1. W GB diffusion in fcc Ir (along the Σ7 (321)[-111] symmetric tilt GB): RPBE (remark: the same calculation in r2SCAN missed its lab check) ΔE_sub of W relative to the most stable W state there 0.00 eV, energy of the W–vacancy complex on Ir sites above the most stable W configuration there 1.23 eV
2. non-crystalline Al2O3 layer over a non-crystalline InGaZnO4 underlayer, In atom (bonded to 4 O at 2.11 to 2.21 Å; 2.6 Å from the defect's centre; 0.4 Å into the amorphous Al2O3 from the interface) at an O vacancy with added 2 F (charge 0; 2.3 Å into the amorphous Al2O3 from the interface) in a stack: PBEsol ΔSCF on HSE06 geometries (remark: atoms' shifts narrowly missed their lab check; one small model of the interface; the band offset between the layers probably has the wrong sign) E_B − ⟨E_B⟩ for In 3d (average taken inside the amorphous InGaZnO4 without the defect) 0.60 eV, initial-state component of the In 3d binding-energy shift, referenced to the average peak position inside the pristine a-InGaZnO4 0.48 eV, core-hole screening part of the indium 3d XPS peak shift from the mean position inside the defect-free amorphous InGaZnO4 layer 0.12 eV
3. the gas-phase ligand exchange TaHI4 + SiH4 → TaH2I3 + SiH3I: ωB97X-D3(BJ) entropy change from separated reactants to the transition state on the singlet potential energy surface at 298 K and 1 bar -147.4 J/(mol K), zero-point energy of the singlet transition state relative to the separated reactants 6.1 kJ mol⁻¹
4. the reactant complex of the gas-phase ligand exchange SiH3F + BH3 → SiH4 + BH2F, singlet: r2SCAN-D4//ωB97X-D3(BJ) (remark: not checked against measurements) ΔH(298 K) relative to separated reactants -81.3 kJ mol⁻¹